First-principles data

At the r2SCAN+rVV10 shifted to the HSE06 gap level, C3H8CuN2O4 (P21/c, #14) shows a direct absorption onset at α = 1 μm⁻¹ of 4.05 eV, a calculated absorption onset relative to the band gap of 0.00 eV, a direct absorption onset at α = 10 μm⁻¹ of 4.08 eV, an α_dir(589 nm) of 0.00 per μm and an ideal solar cell efficiency for a 0.5 μm thick absorber with direct absorption only of 0.0 %.
According to r2SCAN meta-GGA, Ca2Ni3AlAs4 (P-4m2, #115) has a wavelength of the dip in reflectivity of 600 nm and a reflectance at the dip of 35 %.